Computed values

CePtSi2 [Cmcm], -1% biaxial strain in the (100) plane
functional: PBE
distance from Si to its farthest first-shell neighbor: 2.438 Å
(100) out-of-plane strain: 0.938 %

ordered Ge0.125Si0.875 [Cm], at 0.5 GPa
functional: PBEsol
distance from Si to its farthest first-shell neighbor: 2.394 Å
change in cell volume: -0.541 %

α-zirconium monosilicide [Pnma], +3% biaxial strain in the (001) plane
functional: PBEsol
distance from Si to its farthest first-shell neighbor: 2.931 Å
(001) out-of-plane strain: -1.513 %

ordered PdGe0.5Si0.5 [Pmn2_1]
functional: PBE
distance from Si to its farthest first-shell neighbor: 2.899 Å

ordered Pt2Ge0.5Si0.5 [C2/m], at 1.5 GPa
functional: PBEsol
distance from Si to its farthest first-shell neighbor: 2.497 Å
change in cell volume: -0.694 %

Ni6GeSi5 [Pmm2], -2.4% biaxial strain in the (001) plane
functional: PBEsol
distance from Si to its farthest first-shell neighbor: 2.686 Å
(001) out-of-plane strain: 1.771 %

GeSi2O6 [C2], -3% biaxial strain in the (001) plane
functional: PBEsol
distance from Si to its farthest first-shell neighbor: 1.631 Å
(001) out-of-plane strain: 1.091 %

Ni2PtCoSi4 [Pm], -2% biaxial strain in the (001) plane
functional: r2SCAN
distance from Si to its farthest first-shell neighbor: 2.563 Å
(001) out-of-plane strain: 1.805 %

ordered Si0.5Ge0.5 [P2/c], +4.5% biaxial strain in the (001) plane
functional: PBE
distance from Si to its farthest first-shell neighbor: 2.897 Å
(001) out-of-plane strain: -2.233 %

NiNbSi4 [F222], at 2 GPa
functional: PBE
distance from Si to its farthest first-shell neighbor: 2.721 Å
change in cell volume: -1.312 %

NiPt5Si3 [Amm2], -3% biaxial strain in the (001) plane
functional: PBEsol
distance from Si to its farthest first-shell neighbor: 2.793 Å
(001) out-of-plane strain: 5.271 %

orthorhombic tridymite (silica) [C222_1], -4.5% uniaxial strain along [010]
functional: PBE
distance from Si to its farthest first-shell neighbor: 1.627 Å
average transverse strain: 1.524 %

ordered Si0.5Ge0.5O2 [P2_1], +3% biaxial strain in the (001) plane
functional: PBE
distance from Si to its farthest first-shell neighbor: 1.639 Å
(001) out-of-plane strain: -1.277 %

Re2YSiC [Cmcm], -1% biaxial strain in the (001) plane
functional: PBE
distance from Si to its farthest first-shell neighbor: 2.490 Å
(001) out-of-plane strain: 0.979 %

Ni2PdIrSi2Ge2 [Pm], +0.75% biaxial strain in the (001) plane
functional: PBEsol
distance from Si to its farthest first-shell neighbor: 2.770 Å
(001) out-of-plane strain: -0.773 %

orthorhombic SiS2 [Ibam], at 8 GPa
functional: PBE+D3(BJ)
distance from Si to its farthest first-shell neighbor: 2.113 Å
change in cell volume: -22.41 %

C54 titanium disilicide [Fddd], -2.4% uniaxial strain along [010]
functional: PBE
distance from Si to its farthest first-shell neighbor: 2.786 Å
average transverse strain: 0.165 %

SnGe7Si4 [Cm], -0.75% biaxial strain in the (010) plane
functional: PBE
distance from Si to its farthest first-shell neighbor: 2.548 Å
(010) out-of-plane strain: 0.351 %

ordered PtNiSi0.5Ge1.5 [Pm], +1.2% uniaxial strain along [010]
functional: PBE
distance from Si to its farthest first-shell neighbor: 2.943 Å
average transverse strain: -0.445 %

NiPdGeSi [Pmc2_1], +1.2% uniaxial strain along [100]
functional: LDA
distance from Si to its farthest first-shell neighbor: 2.431 Å
average transverse strain: -0.449 %

V2ZrNbSi4 [Pmm2], at 8 GPa
functional: r2SCAN
distance from Si to its farthest first-shell neighbor: 2.930 Å
change in cell volume: -4.679 %

GeSi2N4 [Cc], +1% uniaxial strain along [010]
functional: PBE
distance from Si to its farthest first-shell neighbor: 1.789 Å
average transverse strain: -0.246 %

ordered Mg0.5Zn0.5SiN2 [P2_1], -4.5% uniaxial strain along [001]
functional: PBE
distance from Si to its farthest first-shell neighbor: 1.771 Å
average transverse strain: 1.232 %

ordered Ge1.5Si1.5N4 [Imm2]
functional: r2SCAN
distance from Si to its farthest first-shell neighbor: 1.935 Å

In2GeSiO7 [Cm], +2% biaxial strain in the (001) plane
functional: PBEsol
distance from Si to its farthest first-shell neighbor: 1.653 Å
(001) out-of-plane strain: -2.066 %

TiSi [Cmmm]
functional: PBEsol
distance from Si to its farthest first-shell neighbor: 2.791 Å

LaNiHgSi [Cmmm], -1% biaxial strain in the (001) plane
functional: PBE
distance from Si to its farthest first-shell neighbor: 2.473 Å
(001) out-of-plane strain: 0.978 %

ordered NiGe0.5Si0.5 [Pmc2_1]
functional: PBEsol
distance from Si to its farthest first-shell neighbor: 2.750 Å

ordered Sn0.5Ge1.5SiN4 [Imm2], -2% biaxial strain in the (001) plane
functional: PBEsol
distance from Si to its farthest first-shell neighbor: 1.963 Å
(001) out-of-plane strain: 1.969 %

NbTa2Si6 [C222], -2% biaxial strain in the (001) plane
functional: r2SCAN
distance from Si to its farthest first-shell neighbor: 2.778 Å
(001) out-of-plane strain: 0.730 %

BaSi6N8 [Imm2]
functional: r2SCAN
distance from Si to its farthest first-shell neighbor: 1.765 Å

ordered Sn0.5Si0.5O2 [C2], +1% uniaxial strain along [100]
functional: PBE
distance from Si to its farthest first-shell neighbor: 1.642 Å
average transverse strain: -0.115 %